DFT results

According to DD-r2SCAN + one-dimensional multiphonon theory with HSE06 coupling, the vacancy-Ge pair (V_C–Ge_Si) in 4H-SiC (hk configuration, Si(h) and C(k) sites, total magnetic moment 1 μ_B for q = +1 and 0 μ_B for q = 0) (remark: a lower electronic state was found; from an extrapolated curve; other routes probably dominate; such values missed their lab check badly, and real capture can be far faster) has a direct multiphonon electron capture cross-section at 300 K, charge state +1 of 3.9e-18 cm².

According to HSE06 + one-dimensional multiphonon theory, the N-As pair (N_i–As_Si) in Si (total spin moment of 1 μB in the +1 charge state and 0 μB in the 0 charge state) (remark: one charge is never the lowest (negative U); such values missed their lab check badly, and real capture can be far faster) has a σ_p(T = 300 K) for direct multiphonon capture of a hole at a defect of charge 0 of 2.4e-15 cm², a σ_p(T = 150 K) for direct multiphonon capture of a hole at a defect of charge 0 of 8.9e-16 cm², a σ_p(T = 450 K) for direct multiphonon capture of a hole at a defect of charge 0 of 3.1e-15 cm², a direct multiphonon hole capture coefficient at 300 K for the defect in charge state 0 of 3.7e-08 cm³/s and an activation energy of the hole capture cross section near 300 K for charge state 0 of 0.02 eV.

According to HSE06 + one-dimensional multiphonon theory, the vacancy-Si pair (V_O–Si_Hf) in ordered Hf0.5Zr0.5O2 (Pc) (on the O sublattice with 2 Hf and 1 Zr neighbours, average bond length 2.11 Å, total magnetization 0 μB for q = +2 and 1 μB for q = +1) (remark: one charge is never the lowest (negative U); from an extrapolated curve; near or past the s-wave limit, so it only shows fast capture; such values missed their lab check badly, and real capture can be far faster) has a direct multiphonon electron capture cross-section at 300 K, charge state +2 of 4e-13 cm², a direct multiphonon electron capture cross-section at 150 K, charge state +2 of 7.3e-13 cm², a direct multiphonon electron capture cross-section at 450 K, charge state +2 of 2.8e-13 cm², a direct multiphonon electron capture coefficient at 300 K for the defect in charge state +2 of 3.5e-06 cm³/s and an apparent activation energy for thermally activated electron capture, from σ_n(T) near 300 K, capture at charge +2 of -0.02 eV.

At the r2SCAN + one-dimensional multiphonon theory with HSE06 coupling level, substitutional Sr on the Al site (Sr_Al) in AlN (total spin moment of 1 μB in the 0 charge state and 0 μB in the -1 charge state) (remark: from an extrapolated curve; depends on where the coupling is taken; such values missed their lab check badly, and real capture can be far faster) shows a σ_p(T = 300 K) for direct multiphonon capture of a hole at a defect of charge -1 of 2.5e-14 cm².

At the r2SCAN + one-dimensional multiphonon theory with HSE06 coupling level, the vacancy-Ag pair (V_O–Ag_Zn) in ZnO (total spin moment of 1 μB in the 0 charge state and 0 μB in the -1 charge state) (remark: one charge is never the lowest (negative U); from an extrapolated curve; other routes probably dominate; such values missed their lab check badly, and real capture can be far faster) shows a σ_p(T = 300 K) for direct multiphonon capture of a hole at a defect of charge -1 of 7.8e-16 cm².

According to HISS + one-dimensional multiphonon theory with HSE06 coupling, the Li-vacancy pair (Li_i–V_Ge) in Ge (total spin moment of 1 μB in the -2 charge state and 0 μB in the -3 charge state) (remark: from an extrapolated curve; other routes probably dominate; such values missed their lab check badly, and real capture can be far faster) has a σ_p(T = 300 K) for direct multiphonon capture of a hole at a defect of charge -3 of 2.9e-17 cm².

At the DD-r2SCAN + one-dimensional multiphonon theory with HSE06 coupling level, Ru on Ti's site in tetragonal SrTiO3 (I4/mcm) (net spin 2 μB at charge 0 and 1 μB at charge -1) (remark: the carrier changes its orbital on the way; depends on the cell's size; may include a distortion of the host itself; from an extrapolated curve; such values missed their lab check badly, and real capture can be far faster) shows a direct multiphonon electron capture cross-section at 300 K, charge state 0 of 3.5e-15 cm².

According to r2SCAN + one-dimensional multiphonon theory with HSE06 coupling, the vacancy-Zn pair (V_Ga–Zn_Ga) in InGaZnO4 (P2/m) (ordered-cation model, N↑ − N↓ equivalent to 2 μB at q = 0 and 1 μB at q = -1) (remark: the carrier changes its orbital on the way; such values missed their lab check badly, and real capture can be far faster) has a σ_p(T = 300 K) for direct multiphonon capture of a hole at a defect of charge -1 of 1.9e-14 cm².

According to HISS + one-dimensional multiphonon theory with HSE06 coupling, substitutional Sn on the La site (Sn_La) in hexagonal La2O3 (total magnetization (μB): 0 for q = -1, 1 for q = -2, metastable minimum for q = -1) (remark: one charge is never the lowest (negative U); one vibration describes it poorly; from an extrapolated curve; such values missed their lab check badly, and real capture can be far faster) has a direct multiphonon electron capture cross-section at 300 K, charge state -1 of 6.8e-22 cm².

At the HISS + one-dimensional multiphonon theory with HSE06 coupling level, substitutional F on the O site (F_O) in zircon-type ZrSiO4 (total spin moment of 0 μB in the +1 charge state and 1 μB in the 0 charge state) (remark: one charge is never the lowest (negative U); near or past the s-wave limit, so it only shows fast capture; such values missed their lab check badly, and real capture can be far faster) shows a direct multiphonon electron capture cross-section at 300 K, charge state +1 of 3.4e-13 cm².

According to HISS + one-dimensional multiphonon theory with HSE06 coupling, the H-Ti pair (H_i–Ti_Si) in beta-Si3N4 (total magnetization (μB): 1 for q = 0, 0 for q = -1, metastable minimum for q = 0) (remark: a lower electronic state was found; one vibration describes it poorly; near or past the s-wave limit, so it only shows fast capture; such values missed their lab check badly, and real capture can be far faster) has a direct multiphonon electron capture cross-section at 300 K, charge state 0 of 7.2e-14 cm².

According to r2SCAN + one-dimensional multiphonon theory with HSE06 coupling, the vacancy-As pair (V_Ga–As_Ga) in GaAs (total spin moment of 0 μB in the -1 charge state and 1 μB in the -2 charge state) (remark: such values missed their lab check badly, and real capture can be far faster) has a direct multiphonon electron capture cross-section at 300 K, charge state -1 of 6.5e-16 cm².

At the HISS + one-dimensional multiphonon theory with HSE06 coupling level, S on O's site in rutile SnO2 (P42/mnm) (net spin 1 μB at charge +1 and 0 μB at charge 0) (remark: one charge is never the lowest (negative U); other routes probably dominate; depends on where the coupling is taken; such values missed their lab check badly, and real capture can be far faster) shows a direct multiphonon electron capture cross-section at 300 K, charge state +1 of 3.3e-24 cm².

At the HSE06 + one-dimensional multiphonon theory level, La on Ca's site in CaF2 (Fm-3m) (net spin 0 μB at charge +1 and 1 μB at charge 0) (remark: from an extrapolated curve; near or past the s-wave limit, so it only shows fast capture; such values missed their lab check badly, and real capture can be far faster) shows a direct multiphonon electron capture cross-section at 300 K, charge state +1 of 4e-14 cm², a direct multiphonon electron capture cross-section at 150 K, charge state +1 of 3.7e-14 cm², a direct multiphonon electron capture cross-section at 450 K, charge state +1 of 4.3e-14 cm², a direct multiphonon electron capture coefficient at 300 K for the defect in charge state +1 of 6.3e-07 cm³/s and an apparent activation energy for thermally activated electron capture, from σ_n(T) near 300 K, capture at charge +1 of 0.01 eV.

At the r2SCAN + one-dimensional multiphonon theory with HSE06 coupling level, the vacancy-S pair (V_O–S_O) in beta-Ga2O3 (at O sites with 3 Ga neighbors (average 1.91 Å) and 3 Ga neighbors (average 1.87 Å), spin moment 1 μB in the +1 charge state and 0 μB in the 0 charge state, with the +1 charge state in a metastable structure) (remark: one charge is never the lowest (negative U); the host also self-traps holes; from an extrapolated curve; near or past the s-wave limit, so it only shows fast capture; depends on where the coupling is taken; such values missed their lab check badly, and real capture can be far faster) shows a σ_p(T = 300 K) for direct multiphonon capture of a hole at a defect of charge 0 of 1.3e-14 cm².

According to HSE06 + one-dimensional multiphonon theory, Ca on Hf's site next to a vacancy of O in monoclinic HfO2 (P21/c) (on the O site with 3 Hf neighbours at a mean 2.08 Å, net spin 0 μB at charge +2 and 1 μB at charge +1, in a metastable form at charge +2) (remark: may be a broken-symmetry spin state; one charge is never the lowest (negative U); the host also self-traps holes; from an extrapolated curve; such values missed their lab check badly, and real capture can be far faster) has a σ_p(T = 300 K) for direct multiphonon capture of a hole at a defect of charge +1 of 4.6e-19 cm², a σ_p(T = 150 K) for direct multiphonon capture of a hole at a defect of charge +1 of 2.8e-21 cm², a σ_p(T = 450 K) for direct multiphonon capture of a hole at a defect of charge +1 of 4.8e-18 cm², a direct multiphonon hole capture coefficient at 300 K for the defect in charge state +1 of 3.1e-12 cm³/s and an activation energy of the hole capture cross section near 300 K for charge state +1 of 0.17 eV.

At the HSE06 + one-dimensional multiphonon theory level, an oxygen–indium divacancy (V_O–V_In) in cubic In2O3 (6-fold O-coordinated In site, mean distance 2.19 Å, total magnetic moment 1 μB for q = 0 and 0 μB for q = -1) (remark: one charge is never the lowest (negative U); other routes probably dominate; such values missed their lab check badly, and real capture can be far faster) shows a direct multiphonon electron capture cross-section at 300 K, charge state 0 of 4.3e-17 cm², a direct multiphonon electron capture cross-section at 150 K, charge state 0 of 7.3e-17 cm², a direct multiphonon electron capture cross-section at 450 K, charge state 0 of 3e-17 cm², a direct multiphonon electron capture coefficient at 300 K for the defect in charge state 0 of 1.1e-09 cm³/s and an apparent activation energy for thermally activated electron capture, from σ_n(T) near 300 K, capture at charge 0 of -0.02 eV.

According to DD-r2SCAN + one-dimensional multiphonon theory with HSE06 coupling, substitutional P on the Se site (P_Se) in ZnSe (total spin moment of 0 μB in the +1 charge state and 1 μB in the 0 charge state) (remark: one vibration describes it poorly; from an extrapolated curve; such values missed their lab check badly, and real capture can be far faster) has a σ_p(T = 300 K) for direct multiphonon capture of a hole at a defect of charge 0 of 2.9e-18 cm².

At the HISS + one-dimensional multiphonon theory with HSE06 coupling level, Au on C's site in C (Fd-3m) (net spin 1 μB at charge +2 and 2 μB at charge +1) (remark: the spin is unsure; from an extrapolated curve; other routes probably dominate; such values missed their lab check badly, and real capture can be far faster) shows a σ_p(T = 300 K) for direct multiphonon capture of a hole at a defect of charge +1 of 8.8e-22 cm².

According to DD-r2SCAN + one-dimensional multiphonon theory with HSE06 coupling, substitutional vanadium on the B site in cubic BN (total spin moment of 0 μB in the +2 charge state and 1 μB in the +1 charge state) (remark: depends on where the coupling is taken; such values missed their lab check badly, and real capture can be far faster) has a σ_p(T = 300 K) for direct multiphonon capture of a hole at a defect of charge +1 of 2.6e-23 cm².

According to HISS + one-dimensional multiphonon theory with HSE06 coupling, substitutional P on the S site (P_S) in zinc-blende ZnS (F-43m) (total spin moment of 1 μB in the +2 charge state and 0 μB in the +1 charge state) (remark: one charge is never the lowest (negative U); the carrier changes its orbital on the way; such values missed their lab check badly, and real capture can be far faster) has a σ_p(T = 300 K) for direct multiphonon capture of a hole at a defect of charge +1 of 5.6e-18 cm².

At the HSE06 + one-dimensional multiphonon theory level, substitutional B on the Si site (B_Si) in sinoite (Si2N2O) (total spin moment of 2 μB in the +1 charge state and 1 μB in the 0 charge state) (remark: the carrier changes its orbital on the way; such values missed their lab check badly, and real capture can be far faster) shows a σ_p(T = 300 K) for direct multiphonon capture of a hole at a defect of charge 0 of 2.8e-16 cm², a σ_p(T = 150 K) for direct multiphonon capture of a hole at a defect of charge 0 of 3.1e-16 cm², a σ_p(T = 450 K) for direct multiphonon capture of a hole at a defect of charge 0 of 3.4e-16 cm², a direct multiphonon hole capture coefficient at 300 K for the defect in charge state 0 of 2.2e-09 cm³/s and an activation energy of the hole capture cross section near 300 K for charge state 0 of 0.01 eV.

According to r2SCAN + one-dimensional multiphonon theory with HSE06 coupling, P on Si's site next to a vacancy of Si in zinc-blende SiGe (F-43m) (an ordered alloy, net spin 2 μB at charge -1 and 1 μB at charge -2) (remark: the same atoms are lower as another defect; the spin is unsure; from an extrapolated curve; such values missed their lab check badly, and real capture can be far faster) has a direct multiphonon electron capture cross-section at 300 K, charge state -1 of 3.7e-16 cm².

At the HISS + one-dimensional multiphonon theory with HSE06 coupling level, substitutional Ru on the Ti site (Ru_Ti) in rutile TiO2 (P42/mnm) (total magnetization (μB): 3 for q = +1, 2 for q = 0, metastable minimum for q = +1) (remark: depends on the cell's size; from an extrapolated curve; other routes probably dominate; depends on where the coupling is taken; such values missed their lab check badly, and real capture can be far faster) shows a direct multiphonon electron capture cross-section at 300 K, charge state +1 of 2.6e-21 cm².

At the HSE06 + one-dimensional multiphonon theory level, the N-H pair (N_i–H_i) in GaN (total spin moment of 1 μB in the +1 charge state and 0 μB in the 0 charge state) (remark: other routes probably dominate; depends on where the coupling is taken; such values missed their lab check badly, and real capture can be far faster) shows a direct multiphonon electron capture cross-section at 300 K, charge state +1 of 8.8e-17 cm², a direct multiphonon electron capture cross-section at 150 K, charge state +1 of 8e-17 cm², a direct multiphonon electron capture cross-section at 450 K, charge state +1 of 1.3e-16 cm², a direct multiphonon electron capture coefficient at 300 K for the defect in charge state +1 of 2.3e-09 cm³/s and an apparent activation energy for thermally activated electron capture, from σ_n(T) near 300 K, capture at charge +1 of 0.02 eV.

According to HISS + one-dimensional multiphonon theory with HSE06 coupling, Hf on Ge's site in α-quartz GeO2 (P3121) (net spin 1 μB at charge +1 and 0 μB at charge 0) (remark: from an extrapolated curve; near or past the s-wave limit, so it only shows fast capture; such values missed their lab check badly, and real capture can be far faster) has a σ_p(T = 300 K) for direct multiphonon capture of a hole at a defect of charge 0 of 1.4e-15 cm².

At the HSE06 + one-dimensional multiphonon theory level, Fe on Zr's site in monoclinic ZrO2 (P21/c) (net spin 6 μB at charge +2 and 5 μB at charge +1) (remark: the host also self-traps holes; such values missed their lab check badly, and real capture can be far faster) shows a σ_p(T = 300 K) for direct multiphonon capture of a hole at a defect of charge +1 of 8.1e-19 cm², a σ_p(T = 150 K) for direct multiphonon capture of a hole at a defect of charge +1 of 4.3e-20 cm², a σ_p(T = 450 K) for direct multiphonon capture of a hole at a defect of charge +1 of 3.6e-18 cm², a direct multiphonon hole capture coefficient at 300 K for the defect in charge state +1 of 5.2e-12 cm³/s and an activation energy of the hole capture cross section near 300 K for charge state +1 of 0.10 eV.

At the r2SCAN + one-dimensional multiphonon theory with HSE06 coupling level, the vacancy-Y pair (V_O–Y_Al) in sapphire (Al2O3) (total magnetization (μB): 0 for q = +2, 1 for q = +1, metastable minimum for q = +1) (remark: other routes probably dominate; such values missed their lab check badly, and real capture can be far faster) shows a direct multiphonon electron capture cross-section at 300 K, charge state +2 of 5.9e-23 cm².